crystal  symmetry  theory  heat of formation [eV atom⁻¹]
YAlSc8Ga2N12  C2/m  PET-OMat-S (machine-learned potential)  -1.5